Calculated properties

SbI3 (space group P63) was studied in PET-OMat-S+D3(BJ) (machine-learned potential) (remark: without LO-TO splitting), where its highest zone-center phonon equals 156 cm-1. In experiments on SbI3 (R-3), the highest zone-centre phonon is 177 cm⁻¹ (powder, Au mode, dispersed in Nujol, infrared absorption).
Within PBE, Ni4GeSi3 (space group R3) is found to have a lattice constant a of 6.436 Å, a lattice constant c of 8.015 Å, a density of 6.787 g/cm³, a mean distance to the nearest neighbour of 2.385 Å, a shortest distance from Ni to its first shell of neighbours of 2.363 Å and a longest distance from Ni to its first shell of neighbours of 2.889 Å.
Within r2SCAN+rVV10, ZrNbC2 (space group R-3m) is found to have a density of states within about 0.2 eV of the Fermi level of 0.298 states/eV per atom and a mean Fermi velocity of 6.741 10⁵ m/s.
cubic perovskite PZO was studied in PBE (remark: without LO-TO splitting), where its highest zone-center phonon equals 513 cm-1.
Within LDA, Ba2TiNbO6 (space group P4/mmm) (+2% biaxial strain in the (001) plane, other dimensions held) is found to have a density of states within about 0.2 eV of the Fermi level of 0.226 states/eV per atom, an energy relative to the unstrained cell of 14.61 meV/atom and a mean in-plane stress, positive in tension of 8.524 GPa.
Cu2In3 (space group C2/m) was studied in r2SCAN+rVV10, where its density of states within about 0.2 eV of the Fermi level equals 0.338 states/eV per atom.
Within PBE, CoIr3Ni2Si3 (space group P3m1) is found to have a spin polarisation near the Fermi level of -19.90 % and a largest spin moment on one atom of 1.897 μB.
Within PBE, Pr4MnOs (space group I-4m2) is found to have a formation energy of 0.07 eV/atom.
Within PW91, LuScSi2O7 (space group C2) (remark: doubtful: it includes the strain energy of another functional's geometry) is found to have a formation energy of -3.18 eV/atom.
Within r²SCAN, In8P3As5 (space group P2) is found to have an electron effective mass of 0.03 m_e.
BaSb2 (space group P21/m) (-3% uniaxial strain along [010]) was studied in PBE, where its lattice constant a equals 5.297 Å, its lattice constant b equals 4.327 Å, its lattice constant c equals 9.609 Å, its density equals 5.843 g/cm³, its mean distance to the nearest neighbour equals 3.141 Å and its shortest distance from Ba to its first shell of neighbours equals 3.568 Å.
Cd4HgTe5 (space group Imm2) (+0.5% uniaxial strain along [100]) was studied in LDA, where its electron effective mass equals 0.03 m_e.
TaNb3C2N2 (space group Pmm2) (+1.5% biaxial strain in the (001) plane, other dimensions held) was studied in r²SCAN, where its mean distance to the nearest neighbour equals 2.260 Å, its shortest distance from Nb to its first shell of neighbours equals 2.249 Å and its longest distance from Nb to its first shell of neighbours equals 2.286 Å.
Within rSCAN, In6AlGaSe8 (space group Amm2) (on the lattice of In6AlGaTe8) (remark: doubtful) is found to have an electron effective mass of 0.45 m_e.
Within PBE0@PBE, GaAlN2 (space group Cm) is found to have a computed smallest direct gap of 4.979 eV.
Within PET-OMAD-S (machine-learned potential), ScInN2 (space group Pna21) is found to have a volume of 14.8 Å³/atom.
Within r²SCAN, GaB5P3As3 (space group P3m1) is found to have a density of states within about 0.4 eV of the Fermi level of 0.132 states/eV per atom.
Within r²SCAN, Na2YTe2F (space group Cmmm) is found to have a computed smallest direct gap of 1.671 eV.
Within rev-vdW-DF2, GaAlNAs (space group R3m) (remark: doubtful) is found to have a mean Fermi velocity of 8.311 10⁵ m/s.
ZrPtSe4 (space group P-3m1) was studied in r2SCAN+rVV10, where its volume equals 23.6 Å³/atom.
wurtzite indium(III) nitride (+0.8% uniaxial strain along [0001]) was studied in PBEsol, where its energy relative to the unstrained cell equals 0.460 meV/atom and its uniaxial stress, positive in tension equals 1.431 GPa.
Sn2SO5 (space group C2/m) was studied in MACE-MPA-0 (machine-learned potential) (remark: without LO-TO splitting), where its highest zone-center phonon equals 1016 cm-1.
Ba2ZrTiO6 (space group P4mm) (-3.6% biaxial strain in the (001) plane, other dimensions held) was studied in PBEsol+U (remark: doubtful), where its electron effective mass equals 0.71 m_e.
rhodium dioxide (RhO2) (space group Fm-3m) was studied in r²SCAN (remark: doubtful: it includes the strain energy of another functional's geometry), where its energy relative to the rutile structure equals 336.7 meV/atom.
Within PBE+D3, LaIn3 (space group Pm-3m) is found to have a volume of 26.8 Å³/atom.
Within r²SCAN, cobalt monogermanide (CoGe) (space group Pnma) is found to have a volume of 12.8 Å³/atom.
S (space group P3221) was studied in PET-OMat-S (machine-learned potential) (remark: doubtful: the cell is unstable against strain in DFT), where its elastic constant C44 equals 0.46 GPa and its Poisson's ratio (Hill average) equals 0.240. Experiment gives S (amorphous, glassy) a Poisson's ratio of 0.379 (273 K).
WMoSi4 (space group Cmme) (+1% biaxial strain in the (010) plane) was studied in PBEsol, where its volume equals 13.6 Å³/atom.
Within PET-OMat-S (machine-learned potential), GeSi4C5 (space group I-4m2) is found to have a shear modulus (Hill average) of 172.8 GPa, a Young's modulus (Hill average) of 401.6 GPa, an elastic constant C11 of 461.3 GPa, an elastic constant C12 of 18.55 GPa, an elastic constant C13 of 116.1 GPa and an elastic constant C33 of 359.4 GPa.
CsCaIBr2 (space group P4/mmm) was studied in PBEsol, where its hole mass (harmonic mean over directions) equals 1.161 m_e.
Within PBEsol, In3NAs2 (space group P3m1) is found to have a density of 5.954 g/cm³, a mean distance to the nearest neighbour of 2.398 Å, a lattice constant a of 4.028 Å, a lattice constant c of 10.09 Å and a mean distance from the N site to its 4 nearest neighbours of 2.325 Å.
LiAg3Pd2H4 (space group Amm2) (+1% uniaxial strain along [100]) was studied in PET-MAD-S 1.6 (machine-learned potential), where its volume equals 11.2 Å³/atom.